Calculated properties

clean AlN(10-10), Cl atom (in Cl4Si2; bonded to Si, and to Al of the surface; one of 2 alike) of reacted Si2Cl6 (split into Cl4Si2 (on Al and N) and 2 × Cl (on Al)), coverage = 1.08/nm2; PBEsol ΔSCF on r2SCAN+rVV10 geometries (remark: not checked against measurements; other products may be lower); Cl 2p3/2 XPS chemical shift referenced to the Cl atom bonded to Si in the free Si2Cl6 molecule: -0.94 eV
amorphous Al2O3 with 7.2 OH per nm², Cl atom (in Cl3Ti; bonded to Ti; one of 3 alike) of the adsorbed product of the step O-H* + TiCl4 → O-TiCl3* + HCl, coverage 0.90 per nm²; PBEsol ΔSCF on r2SCAN+rVV10 geometries (remark: not checked against measurements; one small patch, and a learned potential made the glass; the surface is metastable, as it has a lower form; the product may have lower forms); Cl 2p3/2 XPS chemical shift referenced to the Cl atom bonded to Ti in the free TiCl4 molecule: -1.92 eV